DFT results

adsorbate-free Si(001)-2×1 with SB steps in the rebonded configuration, reaction SiH4(g) → SiH3* + H* (dissociative adsorption) at two neighbouring rebonded atoms at a step's foot (bare Si and bare Si), slab model with a 4.73 nm² lateral cell by RPBE//r2SCAN+rVV10 (remark: r2SCAN+rVV10 missed its lab check on barriers; the steps were kept buckled, though a level form with spins is lower in some methods) → activation barrier relative to the adsorbed state 0.10 eV, ΔE‡ measured from the infinitely separated reactants 0.13 eV
non-crystalline Ta2O5 with 4.7 surface OH groups per square nanometer, reaction C4H12NOSi* + H* → C4H13NOSi at a full inhibitor layer of bis(dimethylamino)dimethylsilane (bound by SiMe2(NMe2)2 + H* → SiC4H12N* + C2H7N; 3.1 per nm²), 1.27 nm² of surface per supercell by rev-vdW-DF2//r2SCAN+rVV10 (remark: r2SCAN+rVV10 missed its lab check on layers' densities and losses; one patch of a glass that a learned potential made; the slab has a lower form) → kinetic barrier 0.58 eV, ΔE_rxn to the adsorbed products 0.57 eV, energy change of reaction, with the gaseous product released from the surface 1.91 eV, E_des of the gaseous product 1.34 eV